Simulation summary

Compound; System; Theory; Remark; Shortest In-O distance (In with 4 neighbors) [Å]; Longest In-O distance (In with 4 neighbors) [Å]; Shortest In-O distance (In with 6 neighbors) [Å]; Longest In-O distance (In with 6 neighbors) [Å]
2D In₂O₃ monolayer of the α-In₂Se₃ structure type; initialized polar with the tetrahedrally coordinated metal underneath the octahedrally coordinated one, then relaxed; r2SCAN+rVV10; "not checked against measurements; the polar form has no barrier to reversal; another form is lower than the polar one"; 2.00; 2.09; 2.09; 2.36